Calculated properties

r2SCAN predicts that the (001) surface of LaTh in P4/mmm has a specific surface energy of 0.92 J/m².